{"formula": "ordered La2PtPdAs1.5P0.5", "sg": "No. 44", "xc": "PBEsol", "formation energy referenced to the P-6m2 phases of La2PtPdP2 and La2PtPdAs2 [meV per atom]": 6.268}